sp²-bonded amorphous BN, one Kr atom, at one cell's lowest site, centred 3.13 Å from the nearest atom of the undisturbed glass, closest contact Kr to B 3.16 Å, at rest | r2SCAN+rVV10 (remark: the glass is a bond-switching model) | Bader charge on Kr 0.00 e | maximum displacement d_max of any glass atom 0.07 angstrom | E_strain (glass) 0.02 eV
amorphous HfO₂ network, one Kr atom, at one cell's lowest site, centred 1.68 Å from the nearest atom of the undisturbed glass, closest contact Kr to O 2.65 Å, at rest | r2SCAN+rVV10 (remark: a learned potential made the glass; bonds of the glass change) | Bader charge on Kr 0.00 e | maximum displacement d_max of any glass atom 1.32 angstrom | E_strain (glass) 0.99 eV | residual strain energy E_strain after removing the gas 0.56 eV